Simulation summary

MoPd7 intermetallic (P4/mmm)
functional: DFT (r2SCAN)
computed E_gap: 0.0 eV

icosahedral boron arsenide (B6As)
functional: DD-RSH-CAM with spin-orbit coupling
computed E_gap: 3.5 eV
expt.: band gap 3.47 eV

Gd(CN2)F (Cmcm)
functional: DFT (r2SCAN)
computed E_gap: 3.0 eV

titanium tin oxide TiSnO4 (I4_1md)
functional: DFT (r2SCAN)
computed E_gap: 2.2 eV

lanthanum gold germanide La4Au3Ge (Pmm2)
functional: DFT (r2SCAN)
computed E_gap: 0.0 eV

strontium orthogermanate (P-3m1)
functional: hybrid DFT (HSE06)
computed E_gap: 4.2 eV

tristrontium uranate (P2_1/c)
functional: hybrid DFT (HSE06)
computed E_gap: 4.1 eV

mercury vanadium oxide HgVO3 (P-1)
functional: hybrid DFT (HSE06)
computed E_gap: 2.7 eV